DFT results

compound & space group & case & theory & result \\
\hline
MnAu5 & P-62m & +4.5% shear strain between [0001] and [1-100] & PET-OMat-S (machine-learned potential) & lowest optical phonon at the zone centre (negative if imaginary) 47.90 cm⁻¹ \\
CdMg2O4Zn & I-42m, no. 121 & +2.4% biaxial strain parallel to (001), zero out-of-plane strain & DFT (PBEsol) & lowest optical phonon at the zone centre (negative if imaginary) 120.9 cm⁻¹ \\
Pd2Ta3 & I4/mmm, no. 139 & +2% biaxial strain parallel to (001), zero out-of-plane strain & EAM (force field) & lowest optical phonon at the zone centre (negative if imaginary) 81.67 cm⁻¹ \\
Ir3Mg & Imm2, no. 44 & - & HSEsol & lowest optical phonon at the zone centre (negative if imaginary) 127.2 cm⁻¹ \\
GaAl2BAs4 & P3m1 & - & GFN1-xTB (tight binding) & lowest optical phonon at the zone centre (negative if imaginary) 32.48 cm⁻¹ \\
Br6Ga2Pb & R3, no. 146 & -4.5% biaxial strain parallel to (0001), zero out-of-plane strain & rVV10 & lowest optical phonon at the zone centre (negative if imaginary) 28.83 cm⁻¹ \\
ReS4W & P-6m2, no. 187 & - & rVV10 & lowest optical phonon at the zone centre (negative if imaginary) 25.63 cm⁻¹ \\
SSeTa & P2/m, no. 10 & - & rVV10 & lowest optical phonon at the zone centre (negative if imaginary) 17.38 cm⁻¹ \\
Al2CuRu & Fm-3m, no. 225 & - & DFT (PBEsol) & lowest optical phonon at the zone centre (negative if imaginary) 155.8 cm⁻¹; electron-phonon coupling constant λ 0.347; electrons' mean free path at 300 K 9.573 nm \\
cubic HfO2 & Fm-3m, no. 225 & - & DFT-LDA & lowest optical phonon at the zone centre (negative if imaginary) 251.6 cm⁻¹ \\
CsYRuH6 & F-43m & - & PBE0 & lowest optical phonon at the zone centre (negative if imaginary) -171.2 cm⁻¹ \\
Mo3Cr & Immm & +1% biaxial strain in the (001) plane & r2SCAN meta-GGA & lowest optical phonon at the zone centre (negative if imaginary) 141.3 cm⁻¹ \\